When ZnCdSeS [Pca2_1, No. 29] is calculated with r2SCAN+rVV10, the bulk modulus is 65 GPa.

We ran r2SCAN on Al2Au2U [P4/nmm, No. 129] and found that its volume is 20 Å³/atom.

We ran r2SCAN on CuPd7O12 [P2/m] and found that its density is 7.41 g/cm³, its energy above competing phases is 33 meV/atom, its cohesive energy is 3.84 eV/atom and its states at Fermi level is 0.19 per eV per atom.

When Pd2Te3 [R-3c, No. 167] is calculated with r2SCAN, the formation energy is -0.3 eV/atom.

When the (30-31) Zn2Rh3Ca surface [P6/mmm, No. 191] is calculated with PBEsol, the surface energy is 1.6 J/m2.

We ran r2SCAN+rVV10 on Sr4CsN8 [Fmmm, No. 69] and found that its formation energy is -0.6 eV/atom.

When WAs2O7 [P1] is calculated with r2SCAN+U, the formation energy is -1.7 eV/atom.

We ran r2SCAN+rVV10 on tetragonal YC2 [I4/mmm] and found that its formation energy is -0.4 eV/atom. Measurements on it find a formation enthalpy of -26 kcal/mol (298.15 K).

When W3Be2P4N12 [Cmcm, No. 63] is calculated with r2SCAN+rVV10, the bulk modulus is 130 GPa.

We ran r2SCAN on the (110) Hf3O surface [Cmmm, No. 65] and found that its surface energy is 2.1 J/m2.

We ran a learned potential, on a structure that the potential relaxed and DFT didn't on NaAlSnSiN4 [I-4] and found that its volume by a learned potential, on a structure that it relaxed and DFT didn't is 11.72 Å³ per atom, its formation energy by a learned potential, on a structure that it relaxed and DFT didn't is -0.775 eV per atom and its energy above rivals by a learned potential, on a structure that it relaxed and DFT didn't is 116 meV per atom.

We ran the study of doping limits (r2SCAN+rVV10, against HSE06's band edges) on Sr2TeS [R-3m] and found that its p-type doping limit above the valence-band top is -0.53 eV, its n-type doping limit below the conduction-band bottom is -1.36 eV and its higher doping limit is -0.53 eV.

We ran r2SCAN+rVV10 on the (010) HfGeSe4 surface [P2_1/c, No. 14] and found that its surface energy is 0.3 J/m2.

We ran r2SCAN on Rb3Mg2Cl7 [I4/mmm] and found that its shear modulus is 14 GPa and its Young's modulus is 35 GPa.

When VCuO3 [R3c, No. 161] (no spin) is calculated with r2SCAN+U, the volume is 10 Å³/atom.

We ran r2SCAN on Au2Ti3C2 [R-3m, No. 166] and found that its energy above competing phases is 40 meV/atom, its cohesive energy is 5.90 eV/atom and its states at Fermi level is 0.33 per eV per atom.